DFT results

| Compound | Symmetry | Case | Functional | Remark | Result |
|---|---|---|---|---|---|
| AsGa₄P₃ | No. 160 | neutral Ga monovacancy (site 5 of 8), 48-atom simulation cell, with respect to the elemental phases | PET-OMat-S (machine-learned potential) | - | formation energy 4.08 eV |
| CoNi₂Zn | No. 139 | (1 0 0)-oriented surface, 5.3 Å thick layer | LDA | - | density of states within about 0.2 eV of the Fermi level 1.551 states/eV per atom; spin polarisation near the Fermi level -76.24 %; largest spin moment on one atom 1.843 μB |
| V3Sn5Ge | C2 | - | r2SCAN | - | density 7.995 g/cm³; mean distance to the nearest neighbour 2.796 Å; lattice constant a 5.203 Å; lattice constant b 8.989 Å; lattice constant c 7.274 Å; β of the conventional cell 90.24 ° |
| NiRh | No. 141 | (1 0 0)-oriented surface, 7.2 Å thick layer | HSE06 | doubtful: a missing or small moment may come from starting with too little spin, or none | density of states within about 0.2 eV of the Fermi level 0.872 states/eV per atom |
| Cd₃Te₄Zn | No. 6 | neutral Te monovacancy (site 3 of 4), 32-atom simulation cell, with respect to the elemental phases | SG4 | - | formation energy 2.48 eV |
| L12 Pt₃Ti | - | (3 1 1)-oriented surface, 3.5 Å thick layer | r²SCAN+SOC | - | density of states within about 0.2 eV of the Fermi level 0.841 states/eV per atom |
| BaMg₂S₃ | No. 71 | Te dopant on a S site (6-fold site), 1/27 substitution | PBEsol | - | substitution energy 1.40 eV |
| In4S2Se3Te | - | neutral Se vacancy (site 2 of 3) in a sheet, 20-atom cell | HLE16 | - | calculated widest gap near the Fermi level 0.902 eV; calculated gap between filled and empty levels 0.902 eV |
| MnFe5Ni | I4mm | - | MACE-MPA-0 (machine-learned potential) | - | volume 11.4 Å³ per atom |
| B₂CaCo₃ | No. 191 | - | r²SCAN+SOC | - | density of states within about 0.4 eV of the Fermi level 0.376 states/eV per atom |
| C₃PZr₄ | No. 166 | neutral N interstitial defect, 32-atom simulation cell, with respect to the elemental phases | r²SCAN+SOC | doubtful: it includes the strain energy of another functional's geometry | formation energy 1.81 eV |
| CoGeMn₂ | No. 216 | Mg dopant on a Co site, 1/8 substitution | PBEsol | doubtful | density of states within about 0.4 eV of the Fermi level 0.770 states/eV per atom; spin polarisation near the Fermi level 61.07 %; net spin moment of the cell 23 μB; largest spin moment on one atom 2.646 μB |
| BaIn₈Mg₄ | No. 12 | - | r²SCAN+SOC | - | density of states within about 0.4 eV of the Fermi level 0.371 states/eV per atom |
| FrLiWO4 | I-4 | Cd substituting for Li, 1 in 4 | r²SCAN0 | - | calculated widest gap near the Fermi level 4.636 eV; calculated gap between filled and empty levels 1.597 eV; net spin moment of the cell 1 μB; largest spin moment on one atom 0.296 μB |
| Bi₂PdY₆ | No. 189 | (101̄0)-oriented surface, 21.7 Å thick layer | r2SCAN | - | density of states within about 0.2 eV of the Fermi level 1.159 states/eV per atom |
| LaAu7Zn5 | C2 | Pt substituting for Au (next to 9 Au, 1 La and 4 Zn), 1 in 14 | EV93 | - | density of states within about 0.4 eV of the Fermi level 0.347 states/eV per atom |